| formula | space group | case | functional | remark | result |
|---|---|---|---|---|---|
| TiSi2 (titanium disilicide) | Cmcm | vacancy-mediated rhodium diffusion, on Ti's site, paired with a vacancy of Ti, axes a < c < b, rich limits set by the pure elements or spontaneous vacancies, ignoring other compounds | r2SCAN meta-GGA | this method missed its lab check; diffusion in real samples may be far faster | activation energy of diffusion with equilibrium vacancies (Ti-rich) 6.76 eV; activation energy of diffusion with equilibrium vacancies (Si-rich) 5.35 eV |
| ferroelectric orthorhombic hafnium oxide | - | oxygen monovacancy complexed with aluminum at the hafnium position (VO–AlHf), charge +2, spin 1/2, on the O site with 4 Hf at a mean 2.18 Å, about C1 symmetry, nucleus: O with 3 Hf at 2.05 to 2.25 Å, 2.62 Å from the atom with the most spin | r²SCAN on HSE06 geometries | the electron may be partly the host's own | quadrupole coupling eQVzz/h of ¹⁷O 1.72 MHz; net spin on the atom (in its Voronoi cell) 0.073 electrons |
| HfZrO4 | P-1 | interstitial Cr, an ordered alloy, with the pure elements as reservoirs | rev-vdW-DF2 with HSE06 band edges | a lower state may be missing; not checked against measurements | formation energy with Fermi level in mid gap 1.62 eV; most stable charge with Fermi level in mid gap 2 e |
| substitutional arsenic on the silicon site in the vicinity of the polar-face 4H-SiC/SiO2 interface | - | 2.5 Å into the amorphous SiO2 from interface 2, the C face, (000-1), of 4H-SiC against SiO2, at a site bonded to 1 C + 3 O, Fermi level at the VBM of 4H-SiC, against grey As and Si | HISS | one site in one model; not checked against measurements | formation energy (charge 0) 5.71 eV; formation energy (charge -1) 8.40 eV |
| amorphous MgAl2O4 | - | one N2 molecule, at one cell's lowest site, centred 2.54 Å from the nearest atom of the undisturbed glass, closest contact N to Mg 2.45 Å | rev-vdW-DF2 on r²SCAN+rVV10 geometries | not checked against measurements; a learned potential made the glass | solution energy (from the free gas, negative if bound) 0.58 eV |
| SiHCl3* dissociation into SiHCl2* and Cl* on the Si-terminated (112) surface of tetragonal MoSi2 with 12.1 preadsorbed O atoms per nm² | - | 1.24 nm² cell | harmonic transition-state theory on RPBE//rev-vdW-DF2 | the layer has a lower arrangement that the search missed; the surface itself rearranges; may include a further rebuilding of the surface; the barrier may be too low, as DFT didn't follow the whole path | log10 of the reaction probability per collision from the gas (300 °C, if the layer doesn't block it) -19.4 |
| amorphous In-Ga-Zn oxide (In:Ga:Zn = 3:1:1) | - | O atom (bonded to 3 In and 1 Ga; 3.91 Å from the defect) at interstitial H (charge -1; as H on metal; nearest metals In at 1.7 Å, Ga at 2.4 Å, Ga at 2.9 Å, In at 2.9 Å and In at 3.2 Å) | HSE06 on r²SCAN geometries | such values missed their lab check; a learned potential made the glass; usually not the lowest form at this charge | quadrupole coupling C_Q of ¹⁷O 1.12 MHz |
| germanium dangling bond back-bonded to three O atoms with an H atom added, near the interface of GeO2 on germanium(111) | - | 5.9 Å into the amorphous GeO2 from interface 2 | r2SCAN meta-GGA | one site in one model; a lower structure may be missing; not checked against measurements | binding energy (positive if bound) relative to a free H atom (charge 0 before and after) 3.62 eV; binding energy (positive if bound) relative to a free H atom (Fermi level at the CBM of Ge) 3.58 eV |
| the reaction [CH3][N]1[SiH]2[N]([CH3])[C]12[CH3]* → [CH3][N]1[Si]2[N]([CH3])[C]12[CH3]* + H* on Ni/Si-terminated NiSi(010) (axes b < a < c) | - | - | harmonic transition-state theory on r²SCAN+rVV10//rev-vdW-DF2 | the same calculation in rev-vdW-DF2 missed its lab check on barriers; it probably has a faster way to split | log10 of the backward rate constant in s⁻¹ (300 °C, per site at unit coverages) 7.8; log10 of the reaction probability per collision from the gas (300 °C) 0.0 |
| RuAl (ruthenium aluminide) | Pm-3m | randomly distributed substitutional W on Al sites, 11.8 per 100 lattice sites, or 24% of the Al sites | LDA on PBEsol geometries | - | density of states at the Fermi level 0.33 states/(eV atom) |
| amorphous In-Ga-Zn oxide (In:Ga:Zn = 1:4:1) | - | H atom (of a hydroxyl; nearest O at 0.983 and 1.90 Å; its O has Ga at 2.03 Å (which has 5 O), Ga at 2.06 Å (5 O), In at 2.49 Å (5 O)) at interstitial H (charge -1; as a hydroxyl; nearest metals Ga at 2.4 Å, Ga at 2.5 Å, Ga at 2.6 Å, Ga at 3.0 Å and In at 3.1 Å) | HSE06 on r²SCAN geometries | such values missed their lab check, which had only other elements; a learned potential made the glass; metals trap two of the electrons, and in HSE06 such forms are almost never as stable as charge +1 | quadrupole coupling C_Q of ²H 0.238 MHz; field-gradient asymmetry η 0.06 |
| HCO coadsorbed with acac on Ru(0001) (acac preadsorbed at 2.5 nm⁻²) | - | 1.59 nm² cell, acac: acetylacetonate | optB88-vdW//rev-vdW-DF2 | the same calculation in rev-vdW-DF2 missed its lab check on clean surfaces; an adsorbed state may be short-lived; the clean surface's cell may differ in width | change in adsorption energy from the clean surface (positive if weaker) -0.11 eV |
| (0001)-oriented hexagonal La2O3 with a hydroxylated surface (OH coverage: 10.0 nm⁻²) | - | band of the bend of OH bonded to two La (mixed with the bend of OH bonded to three La; the 3rd highest in wavenumber of 3 such; one mode per cell) at the reacting site before the step O-H* + MoO2Cl2 → O-MoO2Cl* + HCl, 1.2 nm² cell | rev-vdW-DF2 | not checked against measurements; one of several forms of this termination | infrared intensity (per cell, field normal to the surface) 6.3 km/mol |
| freestanding (010)-oriented nonpolar Pbcn ZrO2 thin film with a thickness of 6 cation layers | - | indexed on a 5.0 × 5.6 × 5.2 Å cell, with 2 H2O taken up on each face per 26 Å² cell | HSE06 on r²SCAN+rVV10 geometries | not checked against measurements; the Pbcn crystal isn't quite a minimum; it may have no barrier to the lower form; only metastable | energy relative to the bulk monoclinic (P21/c) phase and free H2O at 0 K 114.7 meV per cation |
| ordered In0.25Al0.75P | P-43m | tungsten at the indium position (WIn), an ordered alloy | HSE06 hybrid DFT | spin-orbit coupling matters here, and is left out; less sure for a partly filled d or f shell; a charge may not be stable; the host's gap may be too narrow | transition level above valence band (+2/+1) 0.02 eV; transition level below conduction band (+2/+1) 2.38 eV |
| reaction AlHCl2* → AlHCl* + Cl* on Al-terminated D023-ZrAl3(110) | - | - | rev-vdW-DF2 | this method missed its lab check | activation barrier from the adsorbed reactant 0.29 eV; energy of the transition state relative to the gas-phase reactant -1.87 eV |